Calculated properties

1. monoclinic Sn3SiGe3C3 in Cm: MACE-MPA-0 (machine-learned potential) Voigt–Reuss–Hill shear modulus 28.36 GPa, Young's modulus (Voigt–Reuss–Hill average) 75.96 GPa, frequency of the highest optical mode at Γ in the computed cell 517.8 1/cm, ν_VRH 0.339, longitudinal wave speed cL in a polycrystal 4.425 km s⁻¹, transverse elastic wave velocity in the polycrystal 2.183 km s⁻¹
2. cubic AgTa3 in Pm-3n: r2SCAN volume per atom 17.7 Å^3/atom
3. cubic NbW2Ta in F-43m, fixed TaW2Mo cell: LDA calculated VBM–CBM gap 0.00 eV
4. monoclinic CdPbSrO2Br2 in Cm: HSE06 (remark: without LO-TO splitting) highest optical phonon frequency at Γ 510 1/cm